Crystal & Space group & Theory & Result \\
\hline
CaCdCo$_{6}$F$_{16}$ & #97 & r²SCAN+U & ρ 4.97 g/cm3; formation energy with respect to competing phases 48 meV/atom \\
VRu$_{3}$Ir$_{2}$ & #189 & r²SCAN & ρ 14.99 g/cm3; formation energy with respect to competing phases 48 meV/atom; E$_{coh}$ per atom 6.54 eV per atom; electronic DOS g(E$_{F}$) 0.56 per eV per atom \\
Co$_{3}$Ni$_{2}$Pt & #12 & r²SCAN & ρ 11.73 g/cm3; formation energy with respect to competing phases 51 meV/atom; E$_{coh}$ per atom 4.90 eV per atom; electronic DOS g(E$_{F}$) 0.79 per eV per atom \\
Ti9O17 & Cm & r²SCAN & ρ 3.91 g/cm3; formation energy with respect to competing phases 47 meV/atom; E$_{coh}$ per atom 6.73 eV per atom; electronic DOS g(E$_{F}$) 0.11 per eV per atom \\
Ni8O7 & P-3m1 & r²SCAN & ρ 6.96 g/cm3; formation energy with respect to competing phases 61 meV/atom; E$_{coh}$ per atom 4.84 eV per atom \\
KNbN$_{2}$ & #61 & r²SCAN & ρ 3.65 g/cm3; formation energy with respect to competing phases -237 meV/atom; E$_{coh}$ per atom 5.22 eV per atom \\
Li$_{2}$HgBr$_{4}$ & #227 & r²SCAN+rVV10 & ρ 4.94 g/cm3; formation energy with respect to competing phases 21 meV/atom; E$_{coh}$ per atom 2.62 eV per atom \\
LiNb$_{8}$O$_{10}$ & #47 & r²SCAN & ρ 6.77 g/cm3; formation energy with respect to competing phases 70 meV/atom; E$_{coh}$ per atom 6.61 eV per atom; electronic DOS g(E$_{F}$) 0.28 per eV per atom \\
Li$_{6}$Be$_{2}$O$_{5}$ & #5 & r²SCAN & ρ 2.20 g/cm3; formation energy with respect to competing phases 62 meV/atom; E$_{coh}$ per atom 4.64 eV per atom \\
PaSiSe & #129 & r²SCAN & ρ 8.66 g/cm3; formation energy with respect to competing phases 56 meV/atom; E$_{coh}$ per atom 5.58 eV per atom; electronic DOS g(E$_{F}$) 0.84 per eV per atom \\
PaN & Fm-3m & r²SCAN & ρ 13.46 g/cm3; E$_{coh}$ per atom 7.37 eV per atom; electronic DOS g(E$_{F}$) 0.553 per eV per atom \\
Gd$_{4}$VO$_{4}$Se$_{4}$ & #12 & r²SCAN & ρ 6.96 g/cm3; formation energy with respect to competing phases -3 meV/atom; E$_{coh}$ per atom 6.01 eV per atom \\
LiBiSe$_{2}$ & #227 & r²SCAN+rVV10 & ρ 6.50 g/cm3; formation energy with respect to competing phases -20 meV/atom; E$_{coh}$ per atom 3.22 eV per atom \\
Cs$_{5}$Ir$_{14}$O$_{28}$ & #174 & r²SCAN & ρ 7.61 g/cm3; formation energy with respect to competing phases 113 meV/atom; E$_{coh}$ per atom 4.81 eV per atom; electronic DOS g(E$_{F}$) 0.38 per eV per atom \\
Sr3Cl2F4 & P4/nmm & r²SCAN+rVV10 & ρ 4.14 g/cm3; formation energy with respect to competing phases 1 meV/atom; E$_{coh}$ per atom 5.22 eV per atom \\
KNa$_{7}$(C$_{2}$O$_{4}$)$_{4}$ & #1 & r²SCAN+rVV10 & ρ 2.43 g/cm3; formation energy with respect to competing phases 33 meV/atom; E$_{coh}$ per atom 5.30 eV per atom \\
Al$_{2}$VO$_{4}$ & #74 & r²SCAN+U & ρ 4.12 g/cm3; formation energy with respect to competing phases 37 meV/atom \\
AuScO2 & R-3m & r²SCAN & ρ 8.24 g/cm3; E$_{coh}$ per atom 5.71 eV per atom \\
AuHf7O16 & P1 & r²SCAN & ρ 10.54 g/cm3; E$_{coh}$ per atom 7.15 eV per atom \\
CaTh2N3F & R-3m & r²SCAN+rVV10 & ρ 8.28 g/cm3; formation energy with respect to competing phases 69 meV/atom; E$_{coh}$ per atom 6.60 eV per atom \\
ZrZnGa22As24 & P1 & r²SCAN & ρ 5.25 g/cm3; formation energy with respect to competing phases 37 meV/atom; E$_{coh}$ per atom 3.33 eV per atom \\
SrCuMgGaSe$_{4}$ & #82 & r²SCAN & ρ 4.80 g/cm3; formation energy with respect to competing phases 89 meV/atom; E$_{coh}$ per atom 3.70 eV per atom \\
Ru$_{3}$Zn$_{2}$ & #164 & r²SCAN & ρ 10.55 g/cm3; E$_{coh}$ per atom 4.38 eV per atom; electronic DOS g(E$_{F}$) 0.605 per eV per atom \\
Y$_{11}$Ga$_{20}$TiO$_{48}$ & #22 & GGA-PBEsol & ρ 5.80 g/cm3; formation energy with respect to competing phases 22 meV/atom \\
NaPb$_{2}$BiS$_{4}$ & #10 & r²SCAN+rVV10 & ρ 6.54 g/cm3; formation energy with respect to competing phases 31 meV/atom; E$_{coh}$ per atom 3.53 eV per atom \\
Ca6Ge8SbO24 & P1 & HSE & ρ 4.69 g/cm3 \\
NiTl$_{3}$ & #136 & r²SCAN & ρ 11.76 g/cm3; formation energy with respect to competing phases 180 meV/atom; E$_{coh}$ per atom 2.55 eV per atom; electronic DOS g(E$_{F}$) 0.43 per eV per atom \\
spinel MnCr2S4 & Fd-3m & r²SCAN & ρ 3.70 g/cm3; formation energy with respect to competing phases -26 meV/atom; E$_{coh}$ per atom 4.25 eV per atom \\
Hf$_{3}$Ir$_{2}$CuInSb$_{2}$ & #44 & GGA-PBEsol & ρ 12.26 g/cm3; formation energy with respect to competing phases 43 meV/atom \\
Na$_{4}$GeTe$_{4}$ & #114 & r²SCAN+rVV10 & ρ 3.93 g/cm3; formation energy with respect to competing phases 14 meV/atom; E$_{coh}$ per atom 2.85 eV per atom \\
Ba$_{3}$Bi$_{2}$O & #63 & r²SCAN+rVV10 & ρ 6.67 g/cm3; formation energy with respect to competing phases 58 meV/atom; E$_{coh}$ per atom 4.09 eV per atom; electronic DOS g(E$_{F}$) 0.19 per eV per atom \\
Pt$_{4}$SnSi$_{3}$ & #4 & r²SCAN & ρ 12.23 g/cm3; formation energy with respect to competing phases 53 meV/atom; E$_{coh}$ per atom 5.61 eV per atom; electronic DOS g(E$_{F}$) 0.25 per eV per atom \\